Computed values

R-3m KPrO2(0001) on I4/mmm La2O2Te(101) | r2SCAN+rVV10 with HSE06 band edges (remark: 4f levels left out) | Ev(KPrO2) - Ev(La2O2Te) -2.44 eV | Ec(KPrO2) - Ec(La2O2Te) -0.04 eV